[revTPSS] B1 HoAs, (110)-plane biaxial strain: +3% (remark: not the ground state): total magnetic moment per atom = 1.97 μB per atom